DFT results

A surface O atom (bonded to 2 H and Hf; donating 2 H bonds to I; 0.1 Å above the adsorbate-free surface's top heavy atom) beside reacted SiI4 (split into I3Si (on Hf and O) and I (on Hf)) on hydroxylated monoclinic HfO<sub>2</sub>(-111) surface (2.3 terminal OH/nm², 2.3 bridging OH/nm²) (adsorbed at a surface density of 0.76 × 10¹⁴ per cm²) was studied in r2SCAN on r2SCAN+rVV10 geometries (remark: other products may be lower), where its ground-state Bader charge of O equals -1.33 e and its O Bader charge (core-hole state, incl. hole charge) equals -0.92 e.
O-site C next to Zr-site La in ordered Hf<sub>0.5</sub>Zr<sub>0.5</sub>O<sub>2</sub> (Pc, monoclinic) (polar o-phase, (001) planes stacked Hf/Zr/Hf/Zr, q = +1, O site with 2 × d(Hf–O) of 2.13–2.25 Å and 2 × d(Zr–O) of 2.13–2.26 Å) was studied in r²SCAN, where its Q_O (Bader, single atom at r = 4.6 Å from the defect centre) equals -1.30 e, its Q_Hf (Bader, single atom at r = 4.9 Å from the defect centre) equals 2.66 e and its Q_O (Bader, single atom at r = 5.0 Å from the defect centre) equals -1.36 e.
Ge-site Co in tetragonal germanium dioxide (charge -1, atom: O with 2 Ge at 1.85 to 1.86 Å and 1 Co at 1.89 Å, 1.9 Å from the defect) was studied in r²SCAN, where its ground-state Bader charge of O equals -1.21 e and its change in O Bader charge relative to the perfect crystal equals 0.08 e.
O-site N next to an interstitial H atom in rhombohedral lanthanum aluminate (charge state 0) was studied in r²SCAN, where its average net Bader charge of 2 oxygen atoms at a distance of 3.1 Å from the defect centre equals -1.55 e, its Q_La (Bader, single atom at r = 4.8 Å from the defect centre) equals 2.15 e and its Q_O (Bader, single atom at r = 5.1 Å from the defect centre) equals -1.55 e.
A surface O atom (bonded to 2 Al, and to Ga of the adsorbate; 0.2 Å below the adsorbate-free surface's top heavy atom) beside reacted GaMe3 (split into C2H6Ga (on O) and CH3 (on Al)) on clean amorphous Al<sub>2</sub>O<sub>3</sub> surface (adsorbed at a surface density of 0.90 × 10¹⁴ per cm²) was studied in r2SCAN on r2SCAN+rVV10 geometries (remark: one small patch, and a learned potential made the glass; other products may be lower), where its ground-state Bader charge of O equals -1.54 e and its O Bader charge (core-hole state, incl. hole charge) equals -0.89 e.
Mg-site Ga next to Mg-site Ga in magnesium oxide (charge state 0) was studied in r²SCAN, where its average net Bader charge of 2 oxygen atoms at a distance of 1.6 Å from the defect centre equals -1.55 e, its average net Bader charge of 2 oxygen atoms at a distance of 2.6 Å from the defect centre equals -1.59 e, its average net Bader charge of 2 oxygen atoms at a distance of 2.7 Å from the defect centre equals -1.63 e, its average net Bader charge of 2 oxygen atoms at a distance of 3.4 Å from the defect centre equals -1.60 e, its average net Bader charge of 2 oxygen atoms at a distance of 3.5 Å from the defect centre equals -1.63 e and its average net Bader charge of 3 magnesium atoms at a distance of 3.9 Å from the defect centre equals 1.68 e.
Within r²SCAN, Y on Hf's site next to interstitial H in HfSiO4 (I41/amd) (charge 0, atom: O with 1 H at 0.99 Å, 1 Si at 1.69 Å, 1 Y at 2.35 Å and 1 Hf at 2.42 Å, 1.0 Å from the defect) is found to have a ground-state Bader charge of O of -1.49 e and a change in O Bader charge relative to the perfect crystal of -0.01 e.
A surface O atom (bonded to 3 La, and to Si of the adsorbate; 0.5 Å above the adsorbate-free surface's top heavy atom) beside reacted SiH2I2 (split into H2ISi (on La and O) and I (on La)) on La<sub>2</sub>O<sub>3</sub>(0001) (hexagonal phase, clean surface) (adsorbed at a surface density of 0.83 × 10¹⁴ per cm²) was studied in r2SCAN on r2SCAN+rVV10 geometries (remark: other products may be lower), where its ground-state Bader charge of O equals -1.57 e.
Within r2SCAN on r2SCAN+rVV10 geometries, an O atom (in C12H10Co2O6; bonded to C, and to Al of the surface; O-C 1.19 Å, O-surface Al 2.02 Å) of reacted dicobalt hexacarbonyl tert-butylacetylene (rearranged) on clean AlN(10-10) surface (adsorbed at a surface density of 0.59 × 10¹⁴ per cm²) (remark: other products may be lower) is found to have a ground-state Bader charge of O of -1.30 e.
Within r2SCAN on r2SCAN+rVV10 geometries, a surface O atom (bonded to Si, and to W of the adsorbate; accepting 2 H bonds from N; 0.1 Å below the adsorbate-free surface's top heavy atom) beside intact adsorbed WF6 on β-Si<sub>3</sub>N<sub>4</sub> (0001) facet functionalized with OH at 6.0/nm² and NH at 6.0/nm² (adsorbed at a surface density of 0.67 × 10¹⁴ per cm²) (remark: the surface is metastable, as it has a lower form; a bond of the surface opens) is found to have a ground-state Bader charge of O of -1.40 e and an O Bader charge (core-hole state, incl. hole charge) of -0.84 e.
Within r²SCAN, Ga-site Pt in monoclinic gallium oxide (charge -1, on the Ga site with 6 O at 1.94 to 2.07 Å, atom: O with 2 Ga at 1.79 to 1.86 Å, 2.7 Å from the defect) is found to have a ground-state Bader charge of O of -1.28 e and a change in O Bader charge relative to the perfect crystal of 0.02 e.
An O atom (in CO; bonded to C) of the adsorbed product of the step W(CO)6 → W(CO)5* + CO* on bare Pt(111) (coverage 0.94 per nm²) was studied in r2SCAN on r2SCAN+rVV10 geometries (remark: the program warned about the relaxation's electronic state; the product may have lower forms), where its ground-state Bader charge of O equals -1.06 e, its O Bader charge (core-hole state, incl. hole charge) equals -0.70 e and its increase in the adsorbate's Bader electron population with the core hole (an overestimate of the charge transfer) equals 0.90.
A surface O atom (bonded to H and 2 Zr; donating an H bond to Cl; 0.3 Å below the adsorbate-free surface's top heavy atom) beside intact adsorbed BCl3 on hydroxylated monoclinic ZrO2(-111), with 4.5 bridging OH per nm² (coverage 0.75 per nm²) was studied in r2SCAN on r2SCAN+rVV10 geometries (remark: a bond of the surface opens), where its ground-state Bader charge of O equals -1.32 e and its O Bader charge (core-hole state, incl. hole charge) equals -0.83 e.
Within r2SCAN on r2SCAN+rVV10 geometries, a surface O atom (bonded to Si, and to Si of the adsorbate; 0.3 Å below the adsorbate-free surface's top heavy atom; one of 2 alike) beside the adsorbed product of the step O-H* + O-SiH2Me* → (O)2SiHMe* + H2 (earlier: SiH3Me binds at O-H and loses H as H2) on amorphous SiO2 with 4.1 OH per nm² (coverage 0.69 per nm²) (remark: one small patch, and a learned potential made the glass; the surface is metastable, as it has a lower form; the product may have lower forms) is found to have a ground-state Bader charge of O of -1.62 e, an O Bader charge (core-hole state, incl. hole charge) of -0.90 e and a difference between the highest and lowest initial-state O 1s shifts of like atoms of 0.17 eV.
An O atom (in O3Ru; bonded to Ru, and to Si of the surface) of reacted RuO4 (split into O2Ru (on Ge and Si), O (on Si) and O (on Ge and Si)) on Si<sub>0.5</sub>Ge<sub>0.5</sub>(100) passivated with OH on the Si end and H on the Ge end of every dimer, switching sides from one dimer to the next in the row (adsorbed at a surface density of 0.82 × 10¹⁴ per cm²) was studied in r2SCAN on r2SCAN+rVV10 geometries (remark: one random arrangement of the alloy; other products may be lower), where its ground-state Bader charge of O equals -1.31 e.
An O atom (in CH2O; bonded to C, and to 2 Ir of the surface) of the adsorbed product of the step OMe* → H2C=O* + H* (earlier: OMe is adsorbed alone) on bare Ir(111) surface (adsorbed at a surface density of 0.98 × 10¹⁴ per cm²) was studied in r2SCAN on r2SCAN+rVV10 geometries (remark: the product may have lower forms), where its ground-state Bader charge of O equals -0.94 e, its O Bader charge (core-hole state, incl. hole charge) equals -0.68 e and its increase in the adsorbate's Bader electron population with the core hole (an overestimate of the charge transfer) equals 0.77.
A C self-interstitial next to an interstitial O atom in 4H-silicon carbide (4H polytype, charge -2, on the C site with 4 Si at 1.88 to 1.90 Å, atom: O with 1 C at 1.44 Å and 3 Si at 1.86 to 2.01 Å, part of the defect) was studied in r²SCAN, where its ground-state Bader charge of O equals -1.49 e.
An interstitial O atom in rhenium (P6<sub>3</sub>/mmc, hexagonal) (energetically preferred site, O with 4 neighboring Re) was studied in r²SCAN, where its QTAIM atomic charge q(O) equals -1.12 e and its oxygen atomic volume V from Bader partitioning equals 7.2 Å^3.
Within r²SCAN, an O atom (bonded to 3 Hf at 1.95 to 2.21 Å; 3.3 Å from the defect's centre; 4.3 Å into the amorphous HfO2 from the electrode's outer plane) at Cl on O's site (2.4 Å into the amorphous HfO2 from the electrode's outer plane) in a stack of a-HfO<sub>2</sub>/a-SiO<sub>2</sub> MIM structure (TiN(001) electrodes, added O dose of 1.7 × 10¹⁴ atoms/cm²) (remark: one small model of the interface; the stack has a lower, rebuilt form; includes a wider rearrangement of the stack) is found to have a ground-state Bader charge of O of -1.31 e and a number of screening electrons drawn onto the core-hole atom in states within roughly 1 eV of the Fermi energy of 0.01.
An O atom (bonded to 2 Si at 1.62 Å with an angle of 126°; 3.4 Å from the defect's centre; 4.2 Å into the amorphous SiO2 from the electrode's outer plane) at interstitial F (1.7 Å into the amorphous SiO2 from the electrode's outer plane) in a stack of Mo(110)/a-SiO<sub>2</sub>/Mo(110) (+1.8 O/nm²) was studied in r²SCAN (remark: one small model of the interface; the stack has a lower, rebuilt form), where its ground-state Bader charge of O equals -1.68 e and its number of screening electrons drawn onto the core-hole atom in states within roughly 1 eV of the Fermi energy equals 0.00.
A surface O atom (bonded to H and Zn, and to Ga of the adsorbate; 0.4 Å above the adsorbate-free surface's top heavy atom) beside the adsorbed product of the step O-H* + O-GaMe2* → (O)2GaMe* + CH4 (earlier: GaMe3 binds at O-H and loses Me as CH4) on hydroxylated w-ZnO(0001) with a bridging OH coverage of 5.6 nm⁻² (adsorbed at a surface density of 0.92 × 10¹⁴ per cm²) was studied in r2SCAN on r2SCAN+rVV10 geometries (remark: the slab has an unscreened polarization field; the product may have lower forms), where its ground-state Bader charge of O equals -1.30 e and its O Bader charge (core-hole state, incl. hole charge) equals -0.82 e.
Within r²SCAN, Al on In's site next to W on In's site in bixbyite In2O3 (Ia-3) (charge +3, on the In site with 6 O at 2.13 to 2.23 Å) is found to have a net Bader charge of one oxygen atom located 2.9 Å from the center of the defect, for the higher-valued of 2 kinds of site there of -1.20 e, a Q_In (Bader, single atom at r = 2.9 Å from the defect centre) of 1.94 e, a Q_In (Bader, single atom at r = 3.1 Å from the defect centre) of 1.94 e, a Q_O (Bader, single atom at r = 3.2 Å from the defect centre) of -1.43 e, a Q_O (Bader, single atom at r = 3.5 Å from the defect centre) of -1.19 e and a Q_O (Bader, single atom at r = 3.6 Å from the defect centre) of -1.36 e.